First-principles data

crystal & case & functional & remark & activation barrier (from the adsorbed state) [eV] & transition-state energy (relative to the separated reactants) [eV] & reverse barrier (from the adsorbed products) [eV] \\
\hline
α-cristobalite SiO2(101) with 4.9 single silanols per nm² & etch step (*NH)Si(CH3)3 + H2O(g) → *NH2 + Si(CH3)3(OH)(g) (H2O breaking the last Si-N back bond), 1.63 nm² cell & HSE06-D3(BJ)//r2SCAN+rVV10 with a CCSD(T) cluster correction & r2SCAN+rVV10 missed its lab check on barriers; a lower path may exist & 1.26 & 0.61 & 1.13 \\